amorphous SiO₂ with 4.1 OH/nm², reaction OH* + phenol → OPh* + H2O, lateral cell area: 1.45 nm² | rev-vdW-DF2//r2SCAN+rVV10 (remark: r2SCAN+rVV10 missed its lab check on barriers; one patch of a glass that a learned potential made; the slab has a lower form) | saddle-point energy relative to the isolated reactants 0.38 eV